ordered In0.875Al0.125As (F-43m) by r²SCAN+rVV10 -> mean atomic volume 27 Å^3/atom
(111)-oriented half-Heusler TiIrSb surface (F-43m), outermost layer Sb, subsurface Ir and, on the other side, outermost layer Ti, subsurface Ir by r2SCAN meta-GGA -> surface energy averaged over both terminations 1.77 J m-2, half the trace of the mean surface stress tensor (tensile positive) 0.4 N/m
LiAlSi2O6 (C2/c), N on O's site, site 8f at 0.11 0.42 0.14 by r²SCAN with HSE06 band edges (remark: further charges may be stable) -> ZPL of the conduction-band-to-defect transition (initial charge state 0) 4.71 eV, Franck–Condon shift for electron capture at charge 0 1.66 eV, mean phonon energy of the q → q − 1 electron-capture transition with q = 0 82 meV, Huang–Rhys factor S (lower bound, electron capture, q = 0) 20.2, classical ΔE_b for nonradiative electron capture at charge 0 1.39 eV, emission peak energy for radiative electron capture in charge state 0 3.05 eV
(100)-oriented Ca3Ni2O7 surface (Cmc2_1), outermost layer O, subsurface Ca, from the bulk band edges by HSE06 hybrid DFT -> ionization potential (IP) 4.8 eV
V2MoO8 (Cmm2) by r²SCAN+rVV10 -> ΔH_f -2.3 eV/atom
(0001)-oriented InTe surface (R3m), outermost layer Te, subsurface In, from the bulk band edges by HSE06 hybrid DFT -> ionization potential (IP) 5.0 eV
K2NiF4-type Ca2SiO4 (I4/mmm), Ca interstitial (Ca_i) by r²SCAN with HSE06 band edges (remark: further charges may be stable) -> number of unpaired electrons in the +2 charge state 0.00, number of unpaired electrons in the +1 charge state 1, number of unpaired electrons in the 0 charge state 0.00
La3FeGaS7 (P6_3) by r2SCAN meta-GGA -> net magnetization 0.0 Bohr magnetons per atom